Calculated properties

r2SCAN+rVV10 predicts that a tetragonal GeO₂(101)/rhombohedral Ga₂O₃(101̄1) stack has a work of separation of 1.48 J/m², a shortest distance across of 1.84 Å and an interface dipole of -0.143 eV.
r2SCAN+rVV10 predicts that a cubic Pd(100)/cubic Cu₃Au(100) stack, lattice match 2 has a work of separation of 3.90 J/m², a shortest distance across of 2.42 Å and a contact potential of 0.577 eV.
r2SCAN+rVV10 predicts that P63/mmc Os(0001) on Fddd TiSi2(111), fit 2 has a work of separation of 4.21 J/m², a shortest distance across of 2.28 Å and a contact potential of 0.908 eV.
r2SCAN+rVV10 predicts that a cubic Mo(100)/cubic TiN(100) stack, lattice match 2 has a work of separation of 5.21 J/m², a shortest distance across of 2.09 Å and a contact potential of 1.28 eV.
r2SCAN+rVV10 gives a cubic NiSi₂(110)/cubic AlSb(110) stack (remark: this method failed a lab check: work of separation) a work of separation of 1.22 J/m².
r2SCAN+rVV10 predicts that F-43m InP(110) on P21/c Ba3As14(010) has a work of separation of 0.482 J/m², a shortest distance across of 2.29 Å and an interface dipole of 0.818 eV.
r2SCAN+rVV10 predicts that a cubic LiF(100)/tetragonal AcOCl(001) stack has a work of separation of 0.207 J/m², a shortest distance across of 2.63 Å and an interface dipole of -0.741 eV.
r2SCAN+rVV10 gives a cubic NaF(100)/tetragonal Ba₂OTe(001) stack a work of separation of 0.295 J/m², a shortest distance across of 3.11 Å and an interface dipole of -0.754 eV.
r2SCAN+rVV10 predicts that a cubic NaI(110)/cubic MgSe₂(100) stack, lattice match 2 has a work of separation of 0.381 J/m², a shortest distance across of 2.81 Å and an interface dipole of -0.626 eV.
r2SCAN+rVV10 gives a cubic BaSnO₃(100)/tetragonal PrOBr(001) stack a work of separation of 0.451 J/m², a shortest distance across of 2.91 Å and an interface dipole of 1.11 eV.
r2SCAN+rVV10 gives a hexagonal WSe₂(0001)/trigonal Pr₂O₃(0001) stack a work of separation of 0.362 J/m², a shortest distance across of 3.13 Å and an interface dipole of -0.00247 eV.
r2SCAN+rVV10 predicts that a hexagonal AlN(112̄0)/cubic BN(110) stack has a work of separation of 1.27 J/m², a shortest distance across of 1.44 Å and an interface dipole of -1.16 eV.
r2SCAN+rVV10 gives a rhombohedral ZnPdF₆(0001)/rhombohedral CaPtF₆(011̄2) stack a work of separation of 0.348 J/m², a shortest distance across of 2.03 Å and an interface dipole of 0.501 eV.
r2SCAN+rVV10 gives a cubic Cu(100)/rhombohedral Pd₂₀Te₇(112̄0) stack a work of separation of 2.80 J/m², a shortest distance across of 2.51 Å and a contact potential of -0.297 eV.
r2SCAN+rVV10 predicts that a Fe(110) coating on zircon-structured ZrSiO₄(100) (remark: this method failed a lab check: a work of adhesion's change between two substrates) has a work of separation of 1.28 J/m², a work of adhesion (at most twice the metal's surface energy) of 1.28 J/m² and a contact angle of 123 degrees.
r2SCAN+rVV10 predicts that a cubic Pr₂O₃(110)/cubic Cu₃TaS₄(110) stack has a work of separation of 1.04 J/m², a shortest distance across of 1.86 Å and an interface dipole of -1.47 eV.
r2SCAN+rVV10 gives a monoclinic AlNbO₄(001)/hexagonal CdS(101̄0) stack a work of separation of 0.434 J/m², a shortest distance across of 2.37 Å and an interface dipole of -0.717 eV.
r2SCAN+rVV10 predicts that a cubic NbN(100)/cubic LiCl(100) stack (remark: this method failed a lab check: work of separation) has a work of separation of 0.644 J/m².
r2SCAN+rVV10 gives a cubic KTaO₃(110)/rhombohedral KHoS₂(101̄4) stack a work of separation of 0.815 J/m², a shortest distance across of 2.26 Å and an interface dipole of -0.769 eV.
r2SCAN+rVV10 predicts that a stack of two Nb₂CS₂ monolayers (remark: this method failed a lab check: work of separation) has a work of separation of 0.381 J/m².
r2SCAN+rVV10 predicts that a rhombohedral Sr₃V₂O₈(0001)/4H SiC(112̄0) stack has a work of separation of 1.51 J/m², a shortest distance across of 1.76 Å and an interface dipole of -4.25 eV.
r2SCAN+rVV10 predicts that Pm-3m BaZrO3(100) on Fm-3m PbS(100) has a work of separation of 1.30 J/m², a shortest distance across of 2.68 Å and an interface dipole of -0.285 eV.
r2SCAN+rVV10 gives a trigonal MgBr₂(0001)/orthorhombic Ca₂GeO₄(100) stack a work of separation of 0.242 J/m², a shortest distance across of 3.00 Å and an interface dipole of 0.179 eV.
r2SCAN+rVV10 gives a stack of two TaSe₂Cl₂ monolayers (remark: this method failed a lab check: work of separation) a work of separation of 0.231 J/m².
r2SCAN+rVV10 gives R-3m CuRhO2(10-14) on P21/m ZrSe3(001) a work of separation of 0.164 J/m², a shortest distance across of 2.69 Å and an interface dipole of 0.512 eV.
r2SCAN+rVV10 gives a cubic NaF(100)/cubic CdTe(100) stack a work of separation of 0.312 J/m², a shortest distance across of 2.38 Å and an interface dipole of -1.36 eV.
r2SCAN+rVV10 gives a tetragonal RuO₂(100)/cubic BaF₂(110) stack (remark: this method failed a lab check: work of separation) a work of separation of 0.598 J/m².
r2SCAN+rVV10 predicts that a cubic LiZnP(110)/cubic ZnSe(110) stack has a work of separation of 1.30 J/m², a shortest distance across of 2.37 Å and an interface dipole of -0.811 eV.
r2SCAN+rVV10 predicts that P63/mmc Ti3Al(10-10) on P4/mmm MnPt(101) has a work of separation of 4.29 J/m², a shortest distance across of 2.61 Å and a contact potential of -1.52 eV.
r2SCAN+rVV10 gives a cubic ZnSe(100)/TiO₂(100) [P4₂/mnm] stack a work of separation of 0.278 J/m², a shortest distance across of 2.10 Å and an interface dipole of 0.250 eV.
r2SCAN+rVV10 predicts that R-3m BaSiF6(11-20) on R-3m BaTiF6(11-20) has a work of separation of 0.847 J/m², a shortest distance across of 2.72 Å and an interface dipole of -0.0905 eV.
r2SCAN+rVV10 predicts that a cubic CeO₂(111)/trigonal La₂O₃(0001) stack has a work of separation of 2.13 J/m², a shortest distance across of 2.36 Å and an interface dipole of 0.956 eV.